Simulation summary

Within WC, CdMg2Zn2S2Te3 (Cm, #8) (remark: doubtful: it includes the strain energy of another functional's geometry) is found to have a ΔE_mix vs. Cm CdZn4S2Te3 and Cm CdMg4S2Te3 of 28.77 meV/atom.